First-principles data

crystal & space group & case & theory & nearest-neighbor distance averaged over all atoms [Å] & z$_{max}$ − z$_{min}$ of the slab's atomic positions [Å] & shortest interatomic distance [Å] \\
\hline
Gd-Ag compound GdAg$_2$ & #139 & (110) surface, film thickness 13.0 Å & DFT (PBEsol) & 2.926 & 10.67 & 2.869 \\